HgCdAsBr in Pmc21 | r2SCAN+rVV10 | average effective mass of the heavier carrier 0.47 m0